Calculated properties

optB88-vdW//rev-vdW-DF2 run on Al(N(CH3)2)3* on Al/Ru-terminated RuAl(110) (remark: the same calculation in rev-vdW-DF2 missed its lab check on binding energies) finished: Gibbs free energy change on adsorption (harmonic) at 200 °C and 10 Pa = -1.37 eV, Gibbs free energy change on adsorption (harmonic) at 300 °C and 10 Pa = -1.04 eV, Gibbs free energy change on adsorption (harmonic) at 400 °C and 10 Pa = -0.71 eV
transition-state theory on PBEsol run on isolated W adatom on Al(111) under 1.5% biaxial tensile strain (remark: not checked against measurements; the prefactor is assumed, and may be tenfold off; only a scale, as the barrier is under 3 kT) finished: rate constant kex(250 °C) per path for exchange with a surface atom = 6.8e+11 s⁻¹, rate constant kex(400 °C) per path for exchange with a surface atom = 1.6e+12 s⁻¹